When an yttrium-on-silicon substitution in 4H-SiC (space group P6_3mc, hexagonal) (Si(k) site, total magnetization 0 μ_B (q = +1) and 1 μ_B (q = 0)) is calculated with HSE06 (remark: the spin is unsure; may be a broken-symmetry spin state), the mass-weighted displacement ΔQ between charge states +1 and 0 is 1.59 amu^½ Å and the maximum displacement of any atom between the q = +1 and q = 0 geometries is 0.16 Å.